Q: What does PBEsol give for a (10-10)-oriented surface of tantalum vanadium silicide Ta2V3Si (P6_3/mmc, #194) (4.2-Å-thick slab)?
A: The specific surface energy is 3.2 J m⁻².

Q: What does PBEsol give for the (001) surface of TaSi2 (I4/mmm) (16.3 Å film)?
A: The specific surface energy is 2.1 J m⁻².

Q: What does r2SCAN give for a (11-20)-oriented surface of yttrium scandium aluminum nitride YScAlN3 (P3m1, #156) (9.5-Å-thick slab) (remark: doubtful: it includes the strain energy of another functional's geometry)?
A: The specific surface energy is 2.0 J m⁻².

Q: What does r2SCAN give for a (010)-oriented surface of titanium molybdenum nitride TiMo3N2 (Imm2, #44) (4.2-Å-thick slab) (remark: doubtful: it includes the strain energy of another functional's geometry)?
A: The specific surface energy is 1.9 J m⁻².